DFT results

SiGe3S4Se4 (P1)
functional: LDA
energy of mixing from SiSSe and GeSSe in the P21/c structure: 0.556 meV/atom